Simulation summary

Task: estimate the LAK ΔSCF on r²SCAN geometries result for a Ga atom (with a share of the trapped electrons; neighbours O at 1.89, 1.89 and 1.91 Å; nearest metal In at 2.73 Å; 1.66 Å from the defect) at an O vacancy (charge 0; the missing O was bonded to 2 In and 1 Ga; nearest metals In at 1.5 Å, Ga at 1.7 Å, In at 2.5 Å, Zn at 3.2 Å and In at 3.5 Å) in reduced-density amorphous InGaZnO$_{4}$ (ρ = 5.53 g cm⁻³) (remark: not checked against measurements; a learned potential made the glass).
Answer: Ga 2p core-level binding energy shift relative to the Ga average in the defect-free film -0.32 eV

Task: estimate the r²SCAN ΔSCF result for a Ga atom (neighbours O at 1.88, 1.88, 1.88, 2.05 and 2.10 Å; nearest metal Zn at 2.95 Å) in amorphous oxide with a metal composition of In:Ga:Zn = 2:2:1 (melt-quench model no. 2, without defects) (remark: not checked against measurements; a learned potential made the glass).
Answer: Ga 2p core-level binding energy shift relative to the Ga average in the defect-free film 0.05 eV

Task: estimate the LAK ΔSCF on r²SCAN geometries result for a Ga atom (with a share of the trapped electrons; neighbours O at 1.87, 1.87 and 1.96 Å; nearest metal Ga at 2.50 Å; 1.51 Å from the defect) at an O vacancy (charge 0; the missing O was bonded to 3 Ga; nearest metals Ga at 1.5 Å, Ga at 1.7 Å, Ga at 2.5 Å, In at 3.0 Å and Ga at 3.3 Å) in non-crystalline In-Ga oxide of metal composition In:Ga = 1:1 (remark: not checked against measurements; a learned potential made the glass).
Answer: Ga 2p core-level binding energy shift relative to the Ga average in the defect-free film -0.51 eV

Task: estimate the LAK ΔSCF on r²SCAN geometries result for a Ga atom (with a share of the trapped electrons; neighbours O at 1.84, 1.87 and 2.29 Å; nearest metal Ga at 2.48 Å; 1.45 Å from the defect) at an O vacancy (charge 0; the missing O was bonded to 1 In and 2 Ga; nearest metals Ga at 1.4 Å, Ga at 1.7 Å, In at 2.3 Å, Ga at 3.5 Å and Zn at 3.6 Å) in amorphous oxide with a metal composition of In:Ga:Zn = 2:3:1 (remark: not checked against measurements; a learned potential made the glass).
Answer: Ga 2p core-level binding energy shift relative to the Ga average in the defect-free film -0.05 eV

Q: What does HSE06 ΔSCF on r²SCAN geometries give for a metal with a share of the trapped electrons at interstitial H (charge -1; with two electrons trapped on metals) in amorphous oxide with a metal composition of In:Ga:Zn = 2:1:1 (remark: not checked against measurements; a learned potential made the glass; without the cell's charged background, about 0.2 eV higher per unit of positive charge; some sites may ionize in a larger cell; some sites aren't minima in HSE06; most sites include a lasting rearrangement of the glass; most sites are probably less stable than at charge +1)?
A: The site-averaged Ga 2p CLS (5 Ga sites, site BE minus mean Ga BE in the defect-free film) is -0.46 eV, the lower end of the range of Ga 2p binding-energy shifts ΔE$_{b}$ at 5 Ga sites (zero at the Ga mean of the film without defects) is -0.84 eV and the Ga 2p core-level binding energy shift relative to the Ga average in the defect-free film (maximum over 5 sites where the atom is Ga) is -0.15 eV.

Q: What does LAK ΔSCF on r²SCAN geometries give for a Ga atom (neighbours O at 1.83, 1.85 and 1.88 Å; H at 1.66 Å; nearest metal Zn at 3.06 Å; 1.66 Å from the defect) at an O vacancy holding one H (charge +1; as H on metal; the missing O was bonded to 1 In, 2 Ga and 1 Zn; nearest metals Ga at 1.8 Å, Zn at 1.9 Å, In at 2.6 Å, Ga at 2.9 Å and Ga at 3.3 Å) in amorphous oxide with a metal composition of In:Ga:Zn = 1:3:6 (remark: not checked against measurements; a learned potential made the glass; includes a lasting rearrangement of the glass; without the cell's charged background, about 0.2 eV higher per unit of positive charge)?
A: The Ga 2p core-level binding energy shift relative to the Ga average in the defect-free film is 0.38 eV.

Q: What does LAK ΔSCF on r²SCAN geometries give for a Ga atom (neighbours O at 1.83, 1.89 and 1.93 Å; H at 1.55 Å; nearest metal Ga at 3.11 Å; 1.55 Å from the defect) at an O vacancy holding one H (charge -1; as H on metal; the missing O was bonded to 3 Ga; nearest metals Ga at 1.4 Å, In at 2.1 Å, Zn at 2.4 Å, Ga at 3.3 Å and Ga at 3.4 Å) in amorphous In-Ga-Zn oxide (In:Ga:Zn = 1:3:2) (remark: not checked against measurements; a learned potential made the glass; metals trap two of the electrons, and in HSE06 such forms are almost never as stable as charge +1; without the cell's charged background, about 0.2 eV higher per unit of positive charge)?
A: The Ga 2p core-level binding energy shift relative to the Ga average in the defect-free film is -0.25 eV.

Q: What does r²SCAN ΔSCF give for a Ga atom (neighbours O at 1.81, 1.81 and 1.90 Å; H at 1.59 Å; nearest metal Zn at 3.11 Å; 1.59 Å from the defect) at an O vacancy holding one H (charge +1; as H on metal; the missing O was bonded to 3 Ga; nearest metals Ga at 1.8 Å, Ga at 2.0 Å, Ga at 2.1 Å, Ga at 2.8 Å and Ga at 3.4 Å) in amorphous oxide with a metal composition of In:Ga:Zn = 1:4:1 (remark: not checked against measurements; a learned potential made the glass; without the cell's charged background, about 0.2 eV higher per unit of positive charge)?
A: The Ga 2p core-level binding energy shift relative to the Ga average in the defect-free film is -0.32 eV.

Task: estimate the HSE06 ΔSCF on r²SCAN geometries result for a Ga atom (with a share of the trapped electrons; neighbours O at 1.84, 1.90 and 1.96 Å; nearest metal Ga at 2.46 Å; 4.71 Å from the defect) at an O vacancy holding one H (charge -1; as H on metal; the missing O was bonded to 3 Ga; nearest metals Ga at 1.7 Å, Ga at 1.8 Å, Ga at 2.5 Å, Ga at 3.0 Å and Ga at 3.7 Å) in am-Ga$_{2}$O$_{3}$ (remark: not checked against measurements; a learned potential made the glass; metals trap two of the electrons, and in HSE06 such forms are almost never as stable as charge +1; without the cell's charged background, about 0.2 eV higher per unit of positive charge).
Answer: Ga 2p core-level binding energy shift relative to the Ga average in the defect-free film -0.47 eV

Q: What does r²SCAN ΔSCF on HSE06 geometries give for a Ga atom (bonded to 4 O at 1.82 to 1.88 Å; 2.7 Å from the defect's centre; 5.8 Å into the amorphous InGaZnO4 from the interface) at an O vacancy (charge +2; 6.5 Å into the amorphous InGaZnO4 from the interface) in a stack of amorphous HfO2 on amorphous InGaZnO4 (remark: atoms' shifts narrowly missed their lab check; one small model of the interface)?
A: The Ga 2p core-level shift with respect to the mean binding energy in the interior of a-InGaZnO$_{4}$ without the defect is 0.78 eV.

Task: estimate the r²SCAN ΔSCF on HSE06 geometries result for a Ga atom (bonded to 4 N at 1.95 to 1.97 Å; 4.9 Å from the defect's centre; 1.0 Å into the Al0.25Ga0.75N from the interface at the N face (000-1) of GaN) at interstitial H (charge -1; 0.3 Å into the Al0.25Ga0.75N from the interface at the N face (000-1) of GaN) in a stack of Al$_{0.25}$Ga$_{0.75}$N grown pseudomorphically on GaN(0001) (remark: atoms' shifts narrowly missed their lab check; one small model of the interface; the alloy is an ordered stand-in).
Answer: Ga 2p core-level shift (CLS) referenced to the same atom in the defect-free cell -0.30 eV

Q: What does PBEsol ΔSCF on HSE06 geometries give for a Ga atom (bonded to 3 O at 1.83 to 1.92 Å and 1 N at 1.91 Å; bonded to the added N; 0.5 Å into the amorphous InGaZn4O7 from the interface) at an O vacancy with added NH (charge 0; 1.2 Å into the amorphous InGaZn4O7 from the interface) in a stack of amorphous HfO2 on amorphous InGaZn4O7 (remark: atoms' shifts narrowly missed their lab check; one small model of the interface)?
A: The Ga 2p core-level shift (CLS) referenced to the same atom in the defect-free cell is -0.14 eV, the initial-state Ga 2p binding energy shift relative to the same atom in the defect-free structure is 0.00 eV and the core-hole screening contribution to the Ga 2p shift with respect to the same atom in the absence of the defect is -0.14 eV.